Computed values

W monomer on a monolayer of Rh strained pseudomorphically to Ir(111)
functional: r2SCAN+rVV10
remark: the program warned about an electronic state; the added element's arrangement is assumed
distance to the nearest Rh atom (at the easiest hop's saddle): 2.23 Å
height above the clean surface's outermost atom (at the easiest hop's saddle): 1.62 Å
Bader charge (at the easiest hop's saddle): 0.73 e
magnitude of its Hirshfeld spin moment (at the easiest hop's saddle): 0.00 μB